In5RbS8 in C2/m, #12, chlorine replacing sulfur (site 4 of 4), site fraction 1/16 / HSE06 hybrid DFT (remark: doubtful: it includes the strain energy of another functional's geometry) / substitutional energy 0.28 eV
F4PdZn in I-4, #82, chlorine replacing fluorine, site fraction 1/16 / HSE06 hybrid DFT / substitutional energy 1.49 eV